DFT results

[rev-vdW-DF2] bare Ni(111), ordered monolayer of C6H6O (R-OH → RO* + ½ H2, R = phenyl), 3.85 molecules per nm², 2 per cell (remark: not checked against measurements; a ring has leant over, and binds through its carbons): reaction energy per molecule (from the uncoated surface and the gas, negative if favourable) = -1.19 eV, reaction energy per area (from the uncoated surface and the gas, negative if favourable) = -4.6 eV/nm²
[rev-vdW-DF2] bare Al(111) surface, ordered monolayer of the carboxylic acid C5H10O2 (R-COOH → RCOO* + ½ H2, R = butyl), 4.84 molecules per nm², 1 per cell (remark: not checked against measurements; a thicker slab binds a little more weakly): reaction energy per molecule (from the uncoated surface and the gas, negative if favourable) = -2.03 eV, reaction energy per area (from the uncoated surface and the gas, negative if favourable) = -9.8 eV/nm²
[optB88-vdW on rev-vdW-DF2 geometries] bare Ta(110) surface, ordered monolayer of the thiol C7H8S (R-SH → RS* + ½ H2, R = benzyl), 4.35 molecules per nm², 2 per cell (remark: not checked against measurements; a packing with broken molecules is lower, so the layer may not last): reaction energy per molecule (from the uncoated surface and the gas, negative if favourable) = -3.15 eV
[BEEF-vdW on rev-vdW-DF2 geometries] clean rutile SnO₂(110), ordered monolayer of the phosphonic acid C6H2F5O3P (R-PO(OH)2 → RPO3H* + H*, R = pentafluorophenyl, H* on a surface anion), 1.86 molecules per nm², 2 per cell (remark: not checked against measurements; sensitive to the slab's thickness; protons moved, so the layer isn't quite the equation's product): reaction energy per molecule (from the uncoated surface and the gas, negative if favourable) = -3.46 eV
[BEEF-vdW on rev-vdW-DF2 geometries] bare Rh(111) surface, ordered monolayer of the alkyne C14H26 (R-C≡CH → RCC* + ½ H2, R = dodecyl), 5.36 molecules per nm², 1 per cell (remark: not checked against measurements): reaction energy per molecule (from the uncoated surface and the gas, negative if favourable) = -2.25 eV, work function of the uncoated surface = 5.36 eV
[rev-vdW-DF2] (001) face of bare monoclinic ZrO₂, ordered monolayer of the phosphonic acid C6H7O3P (R-PO(OH)2 → RPO3H* + H*, R = phenyl, H* on a surface anion), 3.73 molecules per nm², 1 per cell (remark: not checked against measurements; the surface may rebuild to a lower form; includes a rearrangement of the surface): reaction energy per molecule (from the uncoated surface and the gas, negative if favourable) = -3.48 eV, reaction energy per area (from the uncoated surface and the gas, negative if favourable) = -13.0 eV/nm²
[rev-vdW-DF2] bare Ag(111) surface, ordered monolayer of the carboxylic acid C13H10O2 (R-COOH → RCOO* + ½ H2, R = biphenyl-4-yl), 3.97 molecules per nm², 2 per cell (remark: not checked against measurements): reaction energy per molecule (from the uncoated surface and the gas, negative if favourable) = -0.88 eV, reaction energy per area (from the uncoated surface and the gas, negative if favourable) = -3.5 eV/nm², work function of the uncoated surface = 4.78 eV
[rev-vdW-DF2] clean rutile TiO₂(110), ordered monolayer of the phosphonic acid C11H25O4P (R-PO(OH)2 → RPO3H* + H*, R = 11-hydroxyundecyl, H* on a surface anion), 3.49 molecules per nm², 2 per cell (remark: not checked against measurements; sensitive to the slab's thickness; protons moved, so the layer isn't quite the equation's product): reaction energy per molecule (from the uncoated surface and the gas, negative if favourable) = -3.35 eV, reaction energy per area (from the uncoated surface and the gas, negative if favourable) = -11.7 eV/nm²
[BEEF-vdW on rev-vdW-DF2 geometries] uncoated RuO₂(110) substrate, ordered monolayer of the thiol C18H38S (R-SH → RS* + H*, R = octadecyl, H* on a surface anion), 2.55 molecules per nm², 1 per cell (remark: not checked against measurements; r2SCAN+rVV10's magnetism here may be an artefact; without spin, though the layer may be magnetic): reaction energy per molecule (from the uncoated surface and the gas, negative if favourable) = -2.90 eV
[r2SCAN+rVV10 on rev-vdW-DF2 geometries] bare Cu(100) surface, ordered monolayer of the amine C10H6F17N (R-NH2 → RNH2*, R = 1H,1H,2H,2H-perfluorodecyl), 2.63 molecules per nm², 1 per cell (remark: not checked against measurements): reaction energy per molecule (from the uncoated surface and the gas, negative if favourable) = -1.82 eV, work function of the uncoated surface = 4.67 eV
[r2SCAN+rVV10 on rev-vdW-DF2 geometries] bare tetragonal SrTiO3(001), TiO2-ended, ordered monolayer of the sulfonic acid C8H18O3S (R-SO3H → RSO3* + H*, R = octyl, H* on a surface anion), 3.3 molecules per nm², 1 per cell (remark: not checked against measurements): reaction energy per molecule (from the uncoated surface and the gas, negative if favourable) = -3.60 eV
[rev-vdW-DF2] clean β-Ga₂O₃(010), ordered monolayer of C6H6O (R-OH → RO* + H*, R = phenyl, H* on a surface anion), 2.91 molecules per nm², 2 per cell (remark: not checked against measurements; the uncoated surface has a lower, rebuilt form): reaction energy per molecule (from the uncoated surface and the gas, negative if favourable) = -2.22 eV, reaction energy per area (from the uncoated surface and the gas, negative if favourable) = -6.5 eV/nm²
[rev-vdW-DF2] bare α-Al2O3(1-102), ordered monolayer of the phosphonic acid C6H7O3P (R-PO(OH)2 → RPO3H* + H*, R = phenyl, H* on a surface anion), 4.11 molecules per nm², 2 per cell (remark: not checked against measurements; protons moved, so the layer isn't quite the equation's product): reaction energy per molecule (from the uncoated surface and the gas, negative if favourable) = -4.35 eV, reaction energy per area (from the uncoated surface and the gas, negative if favourable) = -17.9 eV/nm²
[r2SCAN+rVV10 on rev-vdW-DF2 geometries] bare Re(0001), ordered monolayer of the amine C6H7N (R-NH2 → RNH2*, R = phenyl), 5.08 molecules per nm², 2 per cell (remark: not checked against measurements; not every molecule is bonded to the surface): reaction energy per molecule (from the uncoated surface and the gas, negative if favourable) = -1.08 eV
[optB88-vdW on rev-vdW-DF2 geometries] uncoated ZrN(100) substrate, ordered monolayer of the carboxylic acid C11H5F17O2 (R-COOH → RCOO* + ½ H2, R = 1H,1H,2H,2H-perfluorodecyl), 3.82 molecules per nm², 2 per cell (remark: not checked against measurements): reaction energy per molecule (from the uncoated surface and the gas, negative if favourable) = -4.21 eV
[r2SCAN+rVV10 on rev-vdW-DF2 geometries] bare RuAl(110), ordered monolayer of the carboxylic acid C7H5F9O2 (R-COOH → RCOO* + ½ H2, R = 1H,1H,2H,2H-perfluorohexyl), 2.66 molecules per nm², 1 per cell (remark: not checked against measurements; r2SCAN+rVV10's magnetism here may be an artefact): reaction energy per molecule (from the uncoated surface and the gas, negative if favourable) = -1.72 eV, work function of the uncoated surface = 4.81 eV